When a sheet of PbAt2 (two layers, parallel, At over Pb) is calculated with PBEsol+SOC, the electron affinity is 4.34 eV. We ran r2SCAN+D3(BJ) on a freestanding sheet of ZrSeHI (two layers, turned 180°, Se over H) (remark: doubtful) and found that its electron affinity is 2.64 eV.